Compound  Space group  Theory  Plasma energy [eV]  rms Fermi velocity ⟨v_F²⟩^(1/2) [×10⁵ m/s]  ρ0 × λ [×10⁻¹⁶ Ω m²]  Lowest plasma frequency ωp [eV]  Maximum plasma energy ħω_p [eV]  Product of bulk resistivity and mean free path (ρ0λ) along the optimal axis [×10⁻¹⁶ Ω m²]
Fe4Ni5  I4/mmm  r²SCAN  6.27  4.06  9.17  6.25  6.31  7.19
Ba2In2Al  C2/m  r²SCAN  2.34  4.17  38.9  1.38  3.26  20.0